Simulation summary

optPBE-vdW gives RhNiCu2 (Pmm2) a formation energy from the elements of 0.05 eV per atom.
PET-OMAD-S (machine-learned potential) predicts that RbZnInBr6 (P312) has a formation energy from the elements of -1.16 eV per atom.
r2SCAN+D3(BJ) gives Zr3Se4Te2 (P3m1) a formation energy from the elements of -1.40 eV per atom.
DFT-PBEsol gives MgAgSb (P6_3mc) a formation energy from the elements of -0.21 eV per atom.